First-principles data

MoP2 (C2/m) (+2.4% uniaxial strain along [001], other dimensions held) was studied in OFR2, where its DOS near EF (about ±0.2 eV) equals 0.238 states/eV per atom.
Within HSEsol, La3Au2Si4 (C2/m) is found to have a DOS near EF (about ±0.2 eV) of 0.385 states/eV per atom.
Within r2SCAN meta-GGA, Mo3Al4 (I4/mmm) is found to have a DOS near EF (about ±0.2 eV) of 0.620 states/eV per atom.
NiAl2 (Fm-3m) (on the lattice of NiSi2) was studied in LDA (VWN), where its DOS near EF (about ±0.2 eV) equals 0.392 states/eV per atom, its avg. Fermi velocity vF equals 9.474 10⁵ m/s and its highest spin magnetic moment among all atomic sites equals 0.000 μB.